formula & case & functional & remark & m$_{opt}$,∥c (undoped host, RBA, matched electron concentration) [m₀] & m*$_{opt}$ ⊥ c (undoped host, rigid bands, same n) [m₀] \\
\hline
Zr-substituted Zn$_2$SnO$_4$ (P$_{4122}$) (3.12% Zn-site substitution, [Zr] = 7.7×10²⁰ cm⁻³) & uncharged dopants in a regular array, each next to 6 oxygen atoms, r2SCAN lattice as before doping, point symmetry 2 at the dopant, SOC ignored & r²SCAN & the same calculation in HSE06 missed its lab check; another form is close in energy, and other methods may prefer it & 0.465 & 0.474 \\
2H-WSe$_2$:Br (P63/mmc, 6.25% Se-site substitution, [Br] = 2.0×10²¹ cm⁻³) & ordered uncharged dopants in a bulk layered crystal, r2SCAN+rVV10-optimized lattice of the undoped material, spin-orbit effects ignored & r2SCAN on r2SCAN+rVV10 geometries & the same calculation in HSE06 missed its lab check & 0.604 & 0.652 \\
Zn$_2$SnO$_4$ (P$_{4122}$) with 6.25% Cl substitution for O (3.1×10²¹ cm⁻³) & periodic array of neutral dopants, site beside 3 Zn and 1 Sn, at the undoped r2SCAN lattice, no spin-orbit coupling & r²SCAN & the same calculation in HSE06 missed its lab check & 0.580 & 0.596 \\